Task: estimate the RPBE-D3//r²SCAN+rVV10 result for NF$_{3}$ adsorbed on Cl-terminated Si(100)-(2×1) with one Cl per dimer atom (not dissociated, surface concentration 0.85E14 cm-2) (remark: not checked against measurements; at best metastable, as a reacted form is lower in r2SCAN+rVV10).
Answer: adsorbate binding energy E$_{b}$ (more negative = stronger binding) -0.07 eV

Q: What does optB88-vdW//rev-vdW-DF2 give for C$_{6}$H$_{6}$/Mo(321) (remark: the same calculation in rev-vdW-DF2 missed its lab check)?
A: The adsorption energy ΔE$_{ads}$ (exothermic negative) is -2.26 eV and the formation energy relative to CH$_{4}$(g) and H$_{2}$(g) is 4.01 eV.

Task: estimate the RPBE-D3//r²SCAN+rVV10 result for adsorbed Mo(C$_{6}$H$_{6}$)$_{2}$ on a dried amorphous SiO$_{2}$ surface having strained, exposed Si atoms and 1.4 free OH groups per nm² (not dissociated, surface concentration 0.69E14 cm-2) (remark: the same calculation in r2SCAN+rVV10 missed its lab check; one small patch, and a learned potential made the glass; the surface is metastable, as it has a lower form).
Answer: adsorbate binding energy E$_{b}$ (more negative = stronger binding) -1.01 eV

Task: estimate the vdW-DF2 result for Al(NMe2)3 adsorbed on bare cubic TaN(100), distorted (not dissociated, surface concentration 0.65E14 cm-2) (remark: the same calculation in r2SCAN+rVV10 missed its lab check; the clean slab has a lower form in this method; the thin slab distorts; counts from the monomer, though the vapour can be largely dimers; the surface is metastable, as it has a lower form).
Answer: adsorbate binding energy E$_{b}$ (more negative = stronger binding) -2.94 eV

Q: What does ωB97M-V//r²SCAN+rVV10 give for AlCl₃ on a single free h-BN sheet (coverage 0.74 per nm², intact) (remark: not checked against measurements; counts from the monomer, though the vapour can be largely dimers)?
A: The adsorbate binding energy E$_{b}$ (more negative = stronger binding) is -0.91 eV.

Task: estimate the RPBE//rev-vdW-DF2 result for HN(CH$_{3}$)$_{2}$ surface species on a TaSi$_{2}$(10$\bar{1}$2) slab with silicon termination (remark: the same calculation in rev-vdW-DF2 missed its lab check).
Answer: adsorption energy ΔE$_{ads}$ (exothermic negative) -0.49 eV and reaction energy to form it from the gases CH$_{4}$, NH$_{3}$ and H$_{2}$ 1.70 eV

Q: What does rev-vdW-DF2 give for N* on clean Ti(0001) (adsorbate density 0.84 nm^-2) (remark: the same calculation in r2SCAN+rVV10 missed its lab check; the program warned about an electronic state)?
A: The adsorbate binding energy E$_{b}$ (more negative = stronger binding) is -8.19 eV and the adsorption energy relative to ½ N$_{2}$ is -3.04 eV.

Q: What does rev-vdW-DF2 give for Mo((CH3)3CN)2(N(CH3)2)2 adsorbed on Mo/N-terminated β-Mo2N(001) (remark: this method missed its lab check)?
A: The adsorption energy ΔE$_{ads}$ (exothermic negative) is -5.46 eV and the ΔE$_{f}$ [Mo(s), CH$_{4}$(g), NH$_{3}$(g), H$_{2}$(g) reference] is 5.06 eV.

Q: What does r²SCAN+rVV10 give for HNMe2 adsorbed on bare bixbyite In2O3(111) (coverage 0.56 per nm², intact)?
A: The adsorbate binding energy E$_{b}$ (more negative = stronger binding) is -1.43 eV.

Task: estimate the optB88-vdW//rev-vdW-DF2 result for CH$_{3}$CCC(CH$_{3}$)O adsorbed at the Ru/Si-terminated (110) face of CsCl-type RuSi (remark: the same calculation in rev-vdW-DF2 missed its lab check).
Answer: adsorption energy ΔE$_{ads}$ (exothermic negative) -2.62 eV and reaction energy to form it from the gases CH$_{4}$, H$_{2}$O and H$_{2}$ 4.72 eV

Task: estimate the ωB97M-V//r²SCAN+rVV10 result for Ta(NMe2)5 adsorbed on fluorinated monoclinic ZrO2(-111), with 18.0 F per nm² (coverage 0.75 per nm², intact) (remark: not checked against measurements; the surface is metastable, as it has a lower form; a bond of the surface opens).
Answer: adsorbate binding energy E$_{b}$ (more negative = stronger binding) -1.82 eV

Q: What does rev-vdW-DF2 give for the SiH$_{3}$Cl–MoSi$_{2}$(110) adsorption system (tetragonal substrate, molybdenum/silicon surface termination) (remark: this method missed its lab check)?
A: The adsorption energy ΔE$_{ads}$ (exothermic negative) is -1.61 eV and the reaction energy to form it from the gases SiH$_{4}$, HCl and H$_{2}$ is -2.37 eV.

Task: estimate the RPA+rSE@PBEsol//r²SCAN+rVV10 result for HfCl$_{4}$ on a chlorinated rutile TiO$_{2}$(110) slab with 2.6 terminal and 2.6 bridging Cl per square nanometre (not dissociated, surface concentration 0.87E14 cm-2) (remark: not checked against measurements; probably bound too strongly, as single excitations are large; depends on the slab's thickness).
Answer: adsorbate binding energy E$_{b}$ (more negative = stronger binding) -1.60 eV

Q: What does rev-vdW-DF2 give for Ru(C6H6)(chd) adsorbed on Ru(0001) (chd: 1,3-cyclohexadiene) (remark: this method missed its lab check)?
A: The adsorption energy ΔE$_{ads}$ (exothermic negative) is -1.76 eV and the formation energy referenced to solid Ru and gas-phase CH$_{4}$ and H$_{2}$ is 12.00 eV.

Q: What does rev-vdW-DF2 give for SiH$_{4}$/Co(0001) (remark: this method missed its lab check; some starts fell apart, so it may be short-lived)?
A: The adsorption energy ΔE$_{ads}$ (exothermic negative) is -1.90 eV.

Q: What does rev-vdW-DF2 give for NH3 adsorbed on Ir(111) (remark: this method missed its lab check)?
A: The adsorption energy ΔE$_{ads}$ (exothermic negative) is -1.30 eV.

Q: What does rev-vdW-DF2 give for SiF$_{2}$ adsorbate on PtSi(011) with Si termination, indexed with axes b < a < c (remark: this method missed its lab check)?
A: The adsorption energy ΔE$_{ads}$ (exothermic negative) is -1.91 eV and the reaction energy to form it from the gases HF, SiH$_{4}$ and H$_{2}$ is -3.00 eV.

Q: What does RPBE//rev-vdW-DF2 give for adsorbed Al(N(CH$_{3}$)$_{2}$)F$_{2}$ on γ-TiAl(110) with Al termination (remark: the same calculation in rev-vdW-DF2 missed its lab check)?
A: The adsorption energy ΔE$_{ads}$ (exothermic negative) is -1.61 eV and the formation energy with Al(s), CH$_{4}$(g), NH$_{3}$(g), HF(g) and H$_{2}$(g) as reference species is -2.01 eV.

Q: What does HSE06-D3//r²SCAN+rVV10 give for bis(1-dimethylamino-2-methyl-2-propoxo)nickel adsorbed on hydroxylated α-Al2O3(0001), with 15.3 bridging OH per nm² (not dissociated, surface concentration 0.73E14 cm-2) (remark: not checked against measurements)?
A: The adsorbate binding energy E$_{b}$ (more negative = stronger binding) is -1.36 eV.

Q: What does RPA@PBEsol//r²SCAN+rVV10 give for HF adsorbed on the hydroxylated ($\bar{1}$11) surface of monoclinic HfO$_{2}$ carrying 2.3 terminal OH, 2.3 bridging OH and 2.3 H$_{2}$O per nm² (not dissociated, surface concentration 0.76E14 cm-2) (remark: not checked against measurements; at best metastable, as a reacted form is lower in r2SCAN+rVV10)?
A: The adsorbate binding energy E$_{b}$ (more negative = stronger binding) is -0.61 eV.

Task: estimate the ωB97M-V//r²SCAN+rVV10 result for HfCl4 adsorbed on GaN(0001), with H on three in four of the top Ga atoms (not dissociated, surface concentration 0.95E14 cm-2) (remark: not checked against measurements; the slab has an unscreened polarization field; a bond of the surface opens).
Answer: adsorbate binding energy E$_{b}$ (more negative = stronger binding) -2.24 eV

Task: estimate the RPA@PBEsol//r²SCAN+rVV10 result for H$_{2}$S adsorbed on hydroxylated β-Ga$_{2}$O$_{3}$(010) with 5.8 terminal OH and 5.8 bridging OH per nm² (not dissociated, surface concentration 0.73E14 cm-2) (remark: not checked against measurements).
Answer: adsorbate binding energy E$_{b}$ (more negative = stronger binding) -0.37 eV

Q: What does RPBE-D3//r²SCAN+rVV10 give for WF$_{6}$ adsorbate on a clean AlN(10$\bar{1}$0) substrate (not dissociated, surface concentration 1.08E14 cm-2) (remark: not checked against measurements; partly dissociated, with a bond stretched by over 18%; at best metastable, as a reacted form is lower in r2SCAN+rVV10)?
A: The adsorbate binding energy E$_{b}$ (more negative = stronger binding) is -3.26 eV.

Q: What does rev-vdW-DF2//r²SCAN+rVV10 give for CH$_{4}$ on Si$_{0.5}$Ge$_{0.5}$(100)-(2×1):H, one H on every dimer atom (not dissociated, surface concentration 0.82E14 cm-2) (remark: not checked against measurements; one random arrangement of the alloy)?
A: The adsorbate binding energy E$_{b}$ (more negative = stronger binding) is -0.13 eV.

Q: What does r²SCAN+rVV10//rev-vdW-DF2 give for HCN adsorbed on the Al/Sc-terminated Al$_{3}$Sc(111) surface (remark: the same calculation in rev-vdW-DF2 missed its lab check)?
A: The adsorption energy ΔE$_{ads}$ (exothermic negative) is -1.94 eV and the reaction energy to form it from the gases CH$_{4}$, NH$_{3}$ and H$_{2}$ is 1.65 eV.

Q: What does HSE06-D3//r²SCAN+rVV10 give for EtI adsorbed on β-Si3N4(0001) with 6.0 F and 6.0 NH per nm² (coverage 0.67 per nm², intact) (remark: not checked against measurements)?
A: The adsorbate binding energy E$_{b}$ (more negative = stronger binding) is -0.54 eV.

Q: What does optB88-vdW//rev-vdW-DF2 give for TiCpCl3 adsorbed on Si-terminated C54-TiSi2(111) (remark: the same calculation in rev-vdW-DF2 missed its lab check)?
A: The adsorption energy ΔE$_{ads}$ (exothermic negative) is -0.72 eV and the ΔE$_{f}$ [Ti(s), CH$_{4}$(g), HCl(g), H$_{2}$(g) reference] is 0.18 eV.

Q: What does r²SCAN+rVV10//rev-vdW-DF2 give for AlF$_{2}$I adsorbed on the Al/Ir-terminated IrAl(110) surface (remark: the same calculation in rev-vdW-DF2 missed its lab check; a pose with a barely broken bond is lower; some starts fell apart, so it may be short-lived)?
A: The adsorption energy ΔE$_{ads}$ (exothermic negative) is -2.95 eV and the ΔE$_{f}$ [Al(s), HF(g), HI(g), H$_{2}$(g) reference] is -6.42 eV.

Q: What does optB88-vdW//rev-vdW-DF2 give for surface-bound Al(N(CH$_{3}$)$_{2}$)F$_{2}$ on CoAl (110), Al/Co-terminated (remark: the same calculation in rev-vdW-DF2 missed its lab check)?
A: The adsorption energy ΔE$_{ads}$ (exothermic negative) is -2.31 eV and the formation energy with Al(s), CH$_{4}$(g), NH$_{3}$(g), HF(g) and H$_{2}$(g) as reference species is -3.64 eV.

Task: estimate the RPBE//rev-vdW-DF2 result for CO surface species on a CoSi$_{2}$(111) slab with silicon termination (remark: the same calculation in rev-vdW-DF2 missed its lab check).
Answer: adsorption energy ΔE$_{ads}$ (exothermic negative) -1.16 eV and reaction energy to form it from the gases CH$_{4}$, H$_{2}$O and H$_{2}$ 1.56 eV